r²SCAN+rVV10 run on freestanding HfO2 membrane with (110) faces and 8 cation layers, derived from the tetragonal P42/nmc polymorph, indices w.r.t. 3.6×3.6×5.2 Å cell, O swapped for 2 F on both sides, 2× per side per 26 Å² (remark: not checked against measurements; it may have no barrier to the lower form; only metastable) finished: surface stress σ_s parallel to the 5.04 Å side of the cell (+ tensile, − compressive) = 0.07 N/m, surface stress perpendicular to the 5.04 Å cell edge (tensile positive) = -2.99 N/m, magnitude of the surface stress f_xy (x along the 5.04 Å cell edge) = 0.01 N/m
r²SCAN+rVV10 run on a free-standing (001) film of 2 cation layers cut from polar orthorhombic (Pca21) Hf0.5Zr0.5O2, polar axis c, Hf and Zr in alternate planes, with 2 H2O taken up on each face and 1 × (H⁺ taken off on the positive face and H⁺ added on the negative face) per 26 Å² cell (remark: not checked against measurements) finished: surface stress σ_s parallel to the 5.04 Å side of the cell (+ tensile, − compressive) = -0.57 N/m, surface stress perpendicular to the 5.04 Å cell edge (tensile positive) = -1.01 N/m, magnitude of the surface stress f_xy (x along the 5.04 Å cell edge) = 0.81 N/m